DFT results

crystal	symmetry	system	functional	energy of substitution [eV]
ZrCuGe2	P4/nmm, no. 129	Ag on the Cu site (Ag_Cu), 1 of 8 replaced	SevenNet-0 (machine-learned potential)	0.4